{"formula": "α-Tb2S3", "case": "terbium self-interstitial, growth conditions giving the lowest defect formation energy", "xc": "r2SCAN with HSE06 band edges", "remark": "further charges may be stable", "formation energy with Fermi level in mid gap [eV]": 1.07}
{"formula": "27R-SiC", "sg": "R3m", "case": "P on Si's site, site 3a at 0 0 0.3, in the growth that favours it most", "xc": "r2SCAN with HSE06 band edges", "formation energy with Fermi level in mid gap [eV]": 0.08}
{"formula": "kyanite-type Al2GeO5", "case": "vacant oxygen site, 2i, frac. coords. 0.25 0.51 0.73, growth conditions minimizing the defect's E_form", "xc": "r2SCAN with HSE06 band edges", "remark": "further charges may be stable", "formation energy with Fermi level in mid gap [eV]": 2.01}
{"formula": "Ca4(CN2)N2", "sg": "Pnma, no. 62", "case": "nitrogen self-interstitial, growth conditions giving the lowest defect formation energy", "xc": "r2SCAN with HSE06 band edges", "formation energy with Fermi level in mid gap [eV]": 1.78}
{"formula": "Ba3S4I2", "sg": "C2/c, no. 15", "case": "substitutional tellurium on the iodine site, chemical potentials set by the host's decomposition products", "xc": "r2SCAN+rVV10 with HSE06 band edges", "formation energy with Fermi level in mid gap [eV]": 0.52}
{"formula": "Ba5SrO6", "sg": "C2/m", "case": "Tm on Sr's site, in the growth that favours it most", "xc": "r2SCAN with HSE06 band edges", "formation energy with Fermi level in mid gap [eV]": -1.29}
{"formula": "HgPbP14", "sg": "Pnma, no. 62", "case": "substitutional silicon on the phosphorus site, growth environment most conducive to this defect, lattice site 4c (0.09, 0.25, 0.39)", "xc": "r2SCAN with HSE06 band edges", "remark": "further charges may be stable", "formation energy with Fermi level in mid gap [eV]": 1.05}
{"formula": "SnTe3O8", "sg": "Ia-3, no. 206", "case": "substitutional iron on the tin site, growth conditions giving the lowest defect formation energy", "xc": "r2SCAN with HSE06 band edges", "remark": "further charges may be stable", "formation energy with Fermi level in mid gap [eV]": 0.31}
{"formula": "Ca2SnO4", "sg": "Imma, no. 74", "case": "oxygen self-interstitial, growth conditions giving the lowest defect formation energy", "xc": "r2SCAN with HSE06 band edges", "remark": "further charges may be stable", "formation energy with Fermi level in mid gap [eV]": 1.40}
{"formula": "Ba3Si2B6O16", "sg": "P-1, no. 2", "case": "substitutional thulium on the barium site, 1a site (0, 0, 0), most favorable growth conditions for the defect", "xc": "r2SCAN with HSE06 band edges", "remark": "further charges may be stable", "formation energy with Fermi level in mid gap [eV]": 0.51}
{"formula": "α-Ga2O3", "sg": "R-3c, no. 167", "case": "lithium in an interstitial position, growth conditions giving the lowest defect formation energy", "xc": "r2SCAN with HSE06 band edges", "formation energy with Fermi level in mid gap [eV]": 0.76}
{"formula": "chalcopyrite BeSiN2", "sg": "I-42d", "case": "O on N's site, in the growth that favours it most", "xc": "r2SCAN with HSE06 band edges", "formation energy with Fermi level in mid gap [eV]": 0.12}